First-principles data

| Formula | Symmetry | Theory | Remark | Net magnetic moment [μB per atom] |
|---|---|---|---|---|
| RbCrCl3 | Cmcm | HSE06 | - | 0.00 |
| orthorhombic RbCr(CO3)(OH)2 | Cmcm, no. 63 | r2SCAN+U | - | 0.00 |
| hexagonal Mn2Gd2I | P63/mmc, no. 194 | r2SCAN+rVV10 | - | 0.00 |
| rhombohedral Nb4YN5 | R-3m, no. 166 | PBE | - | 0.00 |
| YCu3Se3 | R-3 | HSE06 | - | 0.00 |
| tetragonal Tl2LiNaTe4 | I-42m, no. 121 | HSEsol | - | 0.00 |
| WOs | P-6m2 | PBE | - | 0.00 |
| KLi3I4 | Pmn21 | r²SCAN | - | 0.00 |
| monoclinic Be2Sr3O5 | P21/c, no. 14 | HSE06 | - | 0.00 |
| monoclinic VAl3O6 | C2, no. 5 | r2SCAN+U | - | 0.00 |
| monoclinic NaB3O5 | C2, no. 5 | PBE | - | 0.00 |
| tetragonal Fe2Ca3O5Cl2 | I4/mmm, no. 139 | r²SCAN | - | 0.00 |
| trigonal IrLiS2 | P-3m1, no. 164 | r²SCAN | - | 0.00 |
| rhombohedral V2CN | R-3m, no. 166 | r²SCAN | - | 0.00 |
| cubic IrOsTi6 | Pm-3, no. 200 | PBE | - | 0.00 |
| orthorhombic AlLiSi2N4 | Pmn21, no. 31 | PBE | - | 0.00 |
| triclinic TaTe2Br6 | P-1, no. 2 | r2SCAN+rVV10 | - | 0.00 |
| monoclinic PdHgO2 | C2/m, no. 12 | HSE06 | - | 0.00 |
| MnThN2 | P4/mmm | r²SCAN | - | 0.00 |
| rhombohedral RhPdLiF6 | R3, no. 146 | PBE | - | 0.22 |
| cubic Ca2RbCsH6 | Fm-3m, no. 225 | PBE | - | 0.00 |
| tetragonal Co4PrB3 | P4/nbm, no. 125 | PBE | 4f moments left out | 0.00 |
| trigonal Al2Li13Si3 | P-3m1, no. 164 | PBE | - | 0.00 |
| monoclinic Ga2ZnCo | P21/c, no. 14 | PBE | - | 0.00 |
| FeGaN2 | Pna21 | r2SCAN+rVV10 | - | 0.00 |
| orthorhombic IrMnAs | Pnma, no. 62 | r²SCAN | - | 1.33 |
| UZn3P3 | P63/mmc | PBE | - | 0.42 |
| cubic InPtHfLi | F-43m, no. 216 | r²SCAN | - | 0.00 |
| hexagonal Li7N2F | P63mc, no. 186 | r²SCAN | - | 0.00 |
| tetragonal LiAlS2O8 | P-4, no. 81 | r²SCAN | - | 0.00 |
| FeAl3O6 | R3 | PBEsol | - | 0.00 |
| hexagonal GaNi2Y | P63/mmc, no. 194 | r²SCAN | - | 0.00 |